DFT results

At the DFT (r2SCAN) level, the (001) surface plane of scheelite-type BaMoO$_4$ (remark: on (001), O next to Ba and Mo, H to O) shows an activation energy for H$_2$O* dissociation (this run's DFT functional) of 0.70 eV, a transition-state energy for H$_2$O dissociation with the trial's functional of -0.02 eV and a dissociative adsorption energy of H$_2$O (adjacent fragments) with the functional used in this run of -0.17 eV.